Simulation summary

At the LDA level, Co2ZnSi(110) surface (space group P4/mmm) (d_slab = 7.6 Å) (remark: doubtful: it includes the strain energy of another functional's geometry) shows an E_surf of 2.32 J/m2.